Simulation summary

Hg2ZnSeTe2 in Imm2
functional: PET-OMAD-S (machine-learned potential)
polycrystalline shear modulus in the Voigt-Reuss-Hill approximation: 15.18 GPa
modulus of elasticity (Hill average): 41.10 GPa
ν (Hill average): 0.353
speed of sound (longitudinal, polycrystalline): 3.022 km s⁻¹
v_t (polycrystal): 1.440 km s⁻¹
Debye temperature from elastic constants: 154.7 K

Sc3SeP2 in Immm
functional: PBEsol
ΔE_f: -1.7 eV/atom

In5P3AsSb in R3m
functional: MS1
calculated energy gap: 0.0 eV

W3Rh5 in Amm2
functional: r2SCAN
mean atomic volume: 14 Å³ per atom

Ba2Sr2AsBiO in Imm2
functional: r²SCAN+D3(BJ)-ATM
mean atomic volume: 32 Å³ per atom

LaAuZnGa2 in I-4m2
functional: r²SCAN+D3(BJ)-ATM
mean atomic volume: 20 Å³ per atom

RhPtAl2 intermetallic in P4/mmm
functional: r2SCAN
mean atomic volume: 14 Å³ per atom

Ta2W2Co intermetallic in I4/mmm
functional: r²SCAN+rVV10
remark: not the ground state
density of electronic states g(E) within roughly 0.2 eV on either side of the Fermi level: 0.476 states/eV per atom
spin polarization around the Fermi energy: 42.81 %
maximum atom-resolved spin moment: 1.688 μB

Sn2Ge3SSe4 in R3m
functional: PET-OMat-S (machine-learned potential)
ΔE_f: -0.3 eV/atom

yttrium tungsten oxide YWO4 in Cmmm
functional: r2SCAN
remark: without LO-TO splitting
maximum zone-center phonon frequency (no LO-TO splitting): 817 cm-1

Na2PtS2 in Immm
functional: PET-OMAD-S (machine-learned potential)
polycrystalline shear modulus in the Voigt-Reuss-Hill approximation: 11.04 GPa
modulus of elasticity (Hill average): 30.42 GPa
ν (Hill average): 0.378
speed of sound (longitudinal, polycrystalline): 3.303 km s⁻¹
v_t (polycrystal): 1.464 km s⁻¹
Debye temperature from elastic constants: 182.2 K

potassium yttrium bismuth sulfide K2YBiS4 in P2/m, +2.25% uniaxial strain along [100]
functional: r2SCAN
mean atomic volume: 27 Å³ per atom